HfWCo2Si2 (space group Pmc21) by LDA → calculated band gap 0.00 eV
HfZr3Se4S4 (space group C2) by r²SCAN → calculated band gap 0.49 eV
hafnium zirconate (space group P2_1/m, monoclinic), (010) surface plane, 7.2 Å thick layer by PBE → calculated band gap 3.65 eV
alpha-cristobalite silicon dioxide, (001) surface plane, 8.8 Å thick layer by LDA → calculated band gap 4.43 eV [lab value: bulk SiO2 (phase not stated): band gap 9.0 eV (indirect)]
W4Te3SSe4 (space group Pm, monoclinic) by r²SCAN → calculated band gap 1.00 eV
BaLa2ZrO6 (space group P21/c), (001) surface, 12.0 Å film by PBEsol → calculated band gap 2.66 eV
KO3Br (space group R3m, rhombohedral), (11-20) surface plane, 17.8 Å thick layer by HSE06 → calculated band gap 5.40 eV
beta-lead monoxide, free-standing 2D crystal, 1L nanosheet by HSEsol → calculated band gap 3.65 eV [lab value: bulk PbO (β-PbO massicot, orthorhombic, Pbcm): band gap 2.7 eV]